First-principles data

In₃GaAl₄Sb₈ (Pm), neutral point defect V_Sb (site 1 of 8), supercell size: 32 atoms, reference: pure elements
functional: HSE06
remark: doubtful: it includes the strain energy of another functional's geometry
defect formation energy: 2.6 eV

WC-type ZrSe (P-6m2), neutral O interstitial, 54-atom cell
functional: BEEF-vdW
density of electronic states g(E) within roughly 0.4 eV on either side of the Fermi level: 0.195 states/eV per atom

ZrAuIn (P6₃mc), (11-20) surface plane, slab thickness = 9.1 Å
functional: HSE06
workfunction: 4.3 eV

MgSc2Pt2 (P4/mbm), neutral Pt vacancy, 30-atom cell, from the pure elements
functional: optPBE-vdW
remark: doubtful: it includes the strain energy of another functional's geometry
defect formation energy: 2.5 eV

ZrCu₂Sn (P6₃/mmc)
functional: HSE12s
density of electronic states g(E) within roughly 0.2 eV on either side of the Fermi level: 0.169 states/eV per atom

CaSbO₄ (P-1)
functional: LDA
remark: doubtful: it includes the strain energy of another functional's geometry
heat of formation: -2.0 eV atom⁻¹

YCuAl (P31m), point defect Pb_Al, 1/9 substitution
functional: LDA (VWN)
density of electronic states g(E) within roughly 0.4 eV on either side of the Fermi level: 0.565 states/eV per atom

BaSrIn₄P₄ (P2/m)
functional: PET-MAD-S 1.6 (machine-learned potential)
polycrystalline shear modulus in the Voigt-Reuss-Hill approximation: 32.62 GPa
VRH-averaged elastic modulus E: 81.09 GPa
highest zone-center phonon frequency of the computed cell: 302.6 cm^-1
enthalpy of mixing ΔH_mix from the R-3m end members SrIn₂P₂ and BaIn₂P₂: 4.635 meV/atom
Voigt-Reuss-Hill Poisson ratio ν_VRH: 0.243
polycrystalline longitudinal sound velocity: 4.421 km/s

CuInS₂ (Pnma), (110) surface plane, slab thickness = 9.2 Å
functional: N12
E_vac − E_VBM: 5.5 eV
experimental value: CuInS2 (I-42d): ionisation energy = 5.05 eV

MgCd₂SeTe₂ (C2), neutral point defect Cdᵢ, supercell size: 24 atoms, reference: pure elements
functional: PBEsol
remark: doubtful
defect formation energy: 1.2 eV

HfScNi₂Al₁₀ (I4/mmm)
functional: PBEsol
calculated band gap: 0.0 eV

ScTi₃ (Pmmn), (001) surface plane, slab thickness = 10.4 Å
functional: r2SCAN
density of electronic states g(E) within roughly 0.2 eV on either side of the Fermi level: 1.417 states/eV per atom

Co₁₀Ni₃Pt₃ (Imm2)
functional: r2SCAN
V/N: 12 Å3/atom

YCo3Cu2 (P6/mmm), neutral B interstitial, 36-atom cell
functional: HSE06
density of electronic states g(E) within roughly 0.4 eV on either side of the Fermi level: 0.269 states/eV per atom
near-E_F spin polarization: 13.46 %
total spin moment per cell: 26.43 μB
highest spin magnetic moment among all atomic sites: 1.905 μB

alpha-MoB₂, (11-20) surface plane, slab thickness = 6.0 Å
functional: LDA
density of electronic states g(E) within roughly 0.2 eV on either side of the Fermi level: 0.515 states/eV per atom

Pd₃AuSn₂Sb₆ (R-3), point defect Cu_Pd, 1/6 substitution
functional: SevenNet-l3i5 (machine-learned potential)
substitutional energy: 1.1 eV

Nb₂Mo₃S₇Se₃ (Cm), two-dimensional (2D) nanosheet, 1 ML
functional: HSE06+D3(BJ)
calculated band gap: 0.6 eV

BaTaRuAs₂ (I-4m2)
functional: MS0
density of electronic states g(E) within roughly 0.4 eV on either side of the Fermi level: 0.470 states/eV per atom

Cu₂GeS₃ (Cm)
functional: r2SCAN
a: 6.472 Å
unit-cell parameter b: 11.11 Å
c lattice constant: 3.748 Å

Y₂Ir₂O₇ (Fd-3m), point defect Sb_Ir, 1/8 substitution
functional: r2SCAN
remark: doubtful: two programs disagree under PBEsol
substitutional energy: -2.4 eV

PdPtSi₂ (Pmn2₁)
functional: r2SCAN+rVV10+SOC
V/N: 15 Å3/atom

Sc₃Ru₃Ge₂Si (P-62m), neutral point defect Si_Ru, supercell size: 27 atoms, reference: pure elements
functional: PBEsol
defect formation energy: 1.5 eV

Hf₂PtGe₂ (C2/m), point defect Fe_Pt, with 25% iron
functional: MS-PBEl
density of electronic states g(E) within roughly 0.4 eV on either side of the Fermi level: 0.447 states/eV per atom

CaSO₄ (I4₁/a), neutral point defect V_Ca, supercell size: 24 atoms, reference: pure elements
functional: PBEsol
defect formation energy: 10.4 eV

LiAg₂BiCl₆ (R3), neutral point defect V_Ag (site 2 of 2), periodic cell with 30 atoms
functional: r2SCAN
avg. 1NN radial relaxation around the defect (+ outward, − inward): 0.017 Å
maximum host-atom displacement: 0.312 Å

Y3Sc7 (C2/m), (010) surface, 9.4 Å film
functional: r2SCAN
surface energy γ: 1.1 J m-2

Ca₂GaAl₂ (C2/m)
functional: PBEsol
lowest zone-center optical phonon frequency (negative if imaginary): 90.57 cm^-1

TaIr₂Cu (I4/mmm), neutral point defect V_Cu, periodic cell with 32 atoms
functional: r2SCAN
density of electronic states g(E) within roughly 0.4 eV on either side of the Fermi level: 0.556 states/eV per atom

MgCd₂S₃ (Cmc2₁), (010) surface plane, slab thickness = 7.1 Å
functional: WC
remark: doubtful: it includes the strain energy of another functional's geometry
surface energy γ: 0.5 J m-2

Mn₂IrCo₃Ga₂ (P-4m2), neutral point defect Ga_Ir, periodic cell with 32 atoms
functional: PBEsol
density of electronic states g(E) within roughly 0.4 eV on either side of the Fermi level: 0.594 states/eV per atom
near-E_F spin polarization: 52.83 %
total spin moment per cell: 32.63 μB
highest spin magnetic moment among all atomic sites: 2.783 μB

Ba₃Hf₂MnO₉ (P-3m1)
functional: rMS-RPBEl
highest spin magnetic moment among all atomic sites: 2.774 μB

Ta₃Nb₂C₅ (Immm), (010) surface plane, slab thickness = 4.4 Å
functional: PBEsol
workfunction: 3.4 eV